First-principles data

We ran r²SCAN on CaCu6Sn2 (P4/mmm, no. 123) and found that its ⟨q_Bader⟩(Ca) is 1.40 e, its ⟨q_Bader⟩(Cu) is -0.09 e and its ⟨q_Bader⟩(Sn) is -0.44 e.